zinc-blende InP [F-43m], neutral In interstitial, 32-atom cell, P-rich; PET-OMat-S (machine-learned potential); formation enthalpy 3.32 eV
tetragonal GeO8SiZr2 [I-4], neutral O-site vacancy (V_O) (next to 1 Si), 24-atom supercell, referenced to the pure elements; PBEsol; formation enthalpy 5.85 eV
face-centered cubic aluminium, neutral N interstitial (N_i), 27-atom supercell, referenced to the pure elements; SCAN (remark: doubtful: it includes the strain energy of another functional's geometry); formation enthalpy -1.27 eV
HfTiO4 [P21/m], neutral Ti vacancy, 24-atom cell, from the pure elements; PBE (remark: doubtful: it includes the strain energy of another functional's geometry); formation enthalpy 14.02 eV